DFT results

When HfOS (hafnium oxysulfide) (P4/nmm) (wavelength: 193) is calculated with HSE06, the HSE06 refractive index at 193 nm is 2.83 and the Δn at 193 nm (HSE06 bands) is 0.225. We ran Meep, on r2SCAN with the gap of HSE06 on LiCaTiTaO₆ (R3) and found that its zone efficiency of a planar lens at 365 nm is 76 %. When Sr₁₀O(AsO₄)₆ (P-6) is calculated with r²SCAN, the mass density is 4.40 g/cm3, the energy relative to competing phases is 15 meV atom⁻¹ and the cohesive energy (E_coh) is 5.12 eV atom⁻¹. When W2Se3S (P-6m2) is calculated with HSE06+D3, the magnetization M is 0.0 μB/atom. We ran r2SCAN+rVV10 on YGe₂Si (Cmcm) and found that its net transport spin polarization along the majority-spin direction is 0.00 %, its rms Fermi velocity is 8.35 10⁵ m/s, its minimum plasma frequency over all directions is 2.87 eV, its ρ0λ is 16.2 10⁻¹⁶ Ω m², its resistivity times electron mean free path along the axis where the product is smallest is 11.9 10⁻¹⁶ Ω m² and its product of bulk resistivity and mean free path along the least favourable axis is 39.1 10⁻¹⁶ Ω m². When Sr2NiTiO5 (P4/mmm) is calculated with r2SCAN+rVV10, the E_form is -2.9 eV atom⁻¹. When Cd4BeSe5 (I-4) is calculated with derived from AMSET without the carriers' screening of phonons (r2SCAN's bands fitted to HSE06's, with spin-orbit coupling), and from the phonons' Boltzmann equation (r2SCAN+rVV10), the peak p-type ZT at 600 K with the lattice thermal conductivity scaled from 300 K is 0.25. We ran HSE06 on MnGaAl₂Sb₃Se (R3m) and found that its mass density is 4.52 g/cm3 and its energy relative to competing phases is 44 meV atom⁻¹. We ran G0W0@r2SCAN, with spin-orbit coupling where it matters, averaged at 300 K, over all directions on chalcopyrite cadmium silicon arsenide (start: r²SCAN, carriers: holes) and found that its G₀W₀ mean hole effective mass mh* is 0.29 m0. When Sc₃Mg₇N₂ (P-3m1) is calculated with r²SCAN, the V/N is 19 Å³/atom. We ran r2SCAN+D4 on Bi₄As₄O₁₁S (Pc) and found that its V/N is 16 Å³/atom. When CsLaIn₄I₈ (I-4) is calculated with r2SCAN+rVV10, the magnetization M is 0.0 μB/atom. We ran strained cells' stresses (r2SCAN) on RuP₄ (ruthenium tetraphosphide) (C2/c) (temperature: 600, bands: hse06, carriers: holes, doping: 19) and found that its longitudinal elastic modulus (AMSET input) is 308 GPa. We ran HSE06 on BeGe₄O₉ (P6₃) and found that its E_form is -1.7 eV atom⁻¹. When Mg3Te2Se (Cc) is calculated with HSEsol, the E_form is -1.1 eV atom⁻¹. When the (101) facet of CaIrAl (Pnma) is calculated with r²SCAN, the surface formation energy is 0.9 J m⁻².